First-principles data

At the r2SCAN level, an O atom (bonded to 1 In, 1 Ga and 2 Zn; 3.98 Å from the defect) at interstitial H (charge +1; as a hydroxyl; nearest metals Zn at 2.4 Å, Zn at 2.6 Å, In at 2.7 Å, Ga at 3.0 Å and In at 3.0 Å) in amorphous InGaZnO4 (cooled at 270 K/ps) (remark: such values missed their lab check; a learned potential made the glass; includes a lasting rearrangement of the glass) shows a quadrupole coupling C_Q of ¹⁷O of 3.83 MHz and a field-gradient asymmetry η of 0.59.